Calculated properties

We ran HSE12s on Cu2CdSiS4 in Pc (on the lattice of Cu2ZnSiS4) and found that its calculated min. direct gap is 3.065 eV. As measured, unstrained Cu2CdSiS4 (orthorhombic, Pmn21) has a band gap of 2.45 eV.
When Li₃TaTe₄ in P4̄3m, no. 215 is calculated with CAM-B3LYP, the calculated min. direct gap is 5.416 eV.